First-principles data

When the reaction Ru(Me-amd)* + H* → Ru* + HMe-amd* on Ru(0001) (HMe-amd: N,N'-dimethylacetamidine, Me-amd: N,N'-dimethylacetamidinate) is calculated with RPBE//rev-vdW-DF2 (remark: the saddle is only one stage's, and another may be higher; DFT didn't follow the whole path), the activation energy Ea (reference: reactants adsorbed separately) is 1.20 eV.
When the step in which adsorbed Mo(CH3)Br3 and adsorbed H react to give adsorbed MoBr3 and adsorbed CH4 on Mo(110) is calculated with r2SCAN+rVV10//rev-vdW-DF2 (remark: the same calculation in rev-vdW-DF2 missed its lab check; the path may rise further; only an estimate, as no saddle converged; a reactant or product has no intact minimum), the activation energy Ea (reference: reactants adsorbed separately) is 1.14 eV.
When H2* + F* → HF* + H* on Ir(211) is calculated with rev-vdW-DF2 (remark: this method missed its lab check; the program warned about an electronic state; the path may rise further; only an estimate, as no saddle converged), the activation energy Ea (reference: reactants adsorbed separately) is 0.10 eV.
When the reaction Rh(CH2CHCH2)3* + O* → Rh(CH2CHCH2)2* + CH2CHCH2O* on Rh(111) precovered with 5.1 O per nm² (1.57 nm² cell) is calculated with r2SCAN+rVV10//rev-vdW-DF2 (remark: the same calculation in rev-vdW-DF2 missed its lab check on clean surfaces' barriers; the barrier may be too high, as the path starts above the reactants' lowest state; the barrier may be too low, as DFT didn't follow the whole path; DFT didn't follow the whole path; the slab's lower magnetic state isn't used), the activation energy Ea (reference: reactants adsorbed separately) is 2.21 eV.